First-principles data

- polar Pca2_1 Hf0.5Zr0.5O2(001) slab between the (110) faces of two tungsten electrodes shorted together, abrupt single-domain model, ordered alloy of 8 cation layers, bcc W coherently strained to the film, cubic fluorite as the polarization reference, full Y substitution of the terminal cations and 1/2 O vacancies per terminal cation at the top interface, polarized upward: LDA on r2SCAN+rVV10 geometries (remark: not checked against measurements) top-interface n-type SBH change from its stoichiometric value -0.79 eV
- polar Pca2_1 Hf0.5Zr0.5O2(111) slab between the (0001) faces of two ruthenium electrodes shorted together, ordered alloy, 6 cation layers thick, Ru (hcp) strained to the film's in-plane lattice, single down-polarized domain, abrupt interfaces, polarization zero at cubic fluorite, top interface enriched by 1/2 H per topmost cation: TASK on r2SCAN+rVV10 geometries (remark: not checked against measurements) top-interface n-type SBH change from its stoichiometric value 0.12 eV
- orthorhombic (Pca2_1) Hf0.5Zr0.5O2(001) ferroelectric capacitor with Ti-terminated TiN(111) electrodes at zero bias, 8 cation planes thick, ordered alloy, rock-salt TiN strained to fit the film, abrupt single-domain model, polarization counted from cubic fluorite, with 1/2 O removed for each outermost cation at its top interface, polarized toward the top interface: LDA on r2SCAN+rVV10 geometries (remark: not checked against measurements; the film became distorted at an interface; the reference film became distorted at an interface) top-interface n-type SBH change from its stoichiometric value 0.08 eV
- polar Pca2_1 Hf0.5Zr0.5O2(001) slab between the (110) faces of two molybdenum electrodes shorted together, 8 cation planes thick, ordered alloy, bcc Mo strained to fit the film, abrupt single-domain model, polarization counted from cubic fluorite, with Ta in place of all the outermost cations and 1/2 O added for each outermost cation at its top interface, polarized toward the top interface: TASK on r2SCAN+rVV10 geometries (remark: not checked against measurements) top-interface n-type SBH change from its stoichiometric value -0.15 eV